DFT results

[harmonic transition-state theory on rev-vdW-DF2] the reaction AlHCl* → AlCl* + H* on Al-terminated Al3Ta(110) (remark: this method missed its lab check on barriers): log10 kf(200 °C) in s⁻¹ = 6.7, log10 kf(300 °C) in s⁻¹ = 7.9, log10 kf(400 °C) in s⁻¹ = 8.7